orthorhombic RuRh₅ (Cmmm, No. 65) by r²SCAN → DOS at the Fermi level 1.10 per eV per atom
tetragonal BaSrCa₂Ni (P4/mmm, No. 123) by r²SCAN → DOS at the Fermi level 0.72 per eV per atom